Simulation summary

[HSE06] TiSnPb2O6 (Fm-3m, #225), ε_biax = +2.25% in the (001) plane, all other strains zero: computed band gap = 3.47 eV
[PBEsol] V2CSb (P63/mmc), +1.5% biaxial strain in the (0001) plane: computed band gap = 0.00 eV